DFT results

K4TcO5 in I4
functional: r2SCAN shifted to the HSE06 gap
index of refraction at 589 nm for light polarized perpendicular to the c-axis: 2.10
RI at 589 nm (along c): 1.82